Calculated properties

We ran r²SCAN on YIr2Al9 in I41/amd and found that its interband ε2 (3 eV) is 17 and its interband ε2 (5 eV) is 11.